Compound	Method	Remark	Result
I4/mmm Li2CN2(101) on P-1 HfZrO4(101) [baddeleyite (-101)]	r2SCAN+rVV10 with HSE06 band edges	-	valence-band edge of Li₂CN₂ above that of HfZrO₄ 1.21 eV; conduction-band edge of Li₂CN₂ above that of HfZrO₄ 0.76 eV
Bi₂O₂Se (101) (I4/mmm)/PbTiO₃ (100) (P4mm) heterointerface	r2SCAN+rVV10 with HSE06 band edges	-	valence-band edge of Bi₂O₂Se above that of PbTiO₃ 0.79 eV
BeTe (110) (F4̄3m)/InGaAs₂ (112) (P4̄m2) [zincblende (110)] heterointerface	r2SCAN+rVV10 with dielectric-dependent hybrid r2SCAN band edges	not checked against measurements	valence-band edge of BeTe above that of InGaAs₂ -0.57 eV; conduction-band edge of BeTe above that of InGaAs₂ 1.57 eV
I-42d CuGaS2(110) on Pm-3m LaAlO3(110)	r2SCAN+rVV10 with HSE06 band edges	-	valence-band edge of CuGaS₂ above that of LaAlO₃ 2.76 eV; conduction-band edge of CuGaS₂ above that of LaAlO₃ 0.08 eV